DFT results

## Ag2CuSn in Pmm2, +0.5% uniaxial strain along [001]
LDA results
average volume per atom: 16.5 A^3/atom

## Ga5AlAs6 in C222, -1% biaxial strain in the (001) plane
MACE-MPA-0 (machine-learned potential) results
strain energy: 1.325 meV atom⁻¹
average in-plane stress (tensile positive): -0.906 GPa

## InAl2Sb3 in Imm2
HSE06@PBE results
calculated electronic band gap: 1.49 eV

## LiBiCl6 in R-3, +1% uniaxial strain along [0001]
PET-OMat-S (machine-learned potential) results
average volume per atom: 27.1 A^3/atom

## InGaSbAs in R3m
PBE results
crystallographic density Dx: 5.258 g/cc
average nearest-neighbor distance: 2.655 Å
cell parameter a: 4.386 Å
c: 21.68 Å
average Sb-site bond length (4 nearest neighbors): 2.760 Å

## HgZnTe2 in P-4m2, -4.5% uniaxial strain along [001], other dimensions held
PBE results
average nearest-neighbor distance: 2.693 Å
minimum first-shell coordination distance d_min of Te: 2.653 Å
largest Te–ligand distance in the first coordination shell: 2.812 Å

## Sr2PNbTe6 in P-3m1
MACE-MPA-0 (machine-learned potential) results
average volume per atom: 32.1 A^3/atom

## Cu
PBEsol results
DOS near EF (about ±0.2 eV): 0.297 states/eV per atom
average electron speed at the Fermi level: 10.96 10⁵ m/s
polycrystalline shear modulus in the Voigt-Reuss-Hill approximation: 59.26 GPa
Hill-averaged Young's modulus: 159.1 GPa
elastic stiffness constant C11: 208.4 GPa
elastic stiffness constant C12: 148.2 GPa
measured: shear modulus 48.3 GPa (293 K, 99.9% purity), Young's modulus 120 GPa (hard drawn), C11 168 GPa (single crystal, 300 K), C12 122 GPa (cubic, 298 K)

## Ir2NiSi6 in P-3m1
PBE results
DOS near EF (about ±0.2 eV): 0.249 states/eV per atom

## Ca3Mn2O7 in Cmcm, -2.4% biaxial strain in the (001) plane
PBEsol results
magnetic moment per atom: 0.50 μB/atom

## CoNiAl2 in Cmmm
MEAM (force field) results
remark: doubtful: it relaxed to a cell whose proportions differ from the given one's by over 8%
polycrystalline shear modulus in the Voigt-Reuss-Hill approximation: 93.91 GPa
Hill-averaged Young's modulus: 235.6 GPa
isotropic Poisson ratio (VRH): 0.255
longitudinal wave speed cL in a polycrystal: 6.902 km s⁻¹
polycrystalline transverse sound velocity: 3.961 km s⁻¹
Debye characteristic temperature from elastic data: 573.7 K

## InB5N3P3 in Amm2
PBE+D3(BJ) results
remark: without LO-TO splitting
top zone-centre optical mode: 1619 1/cm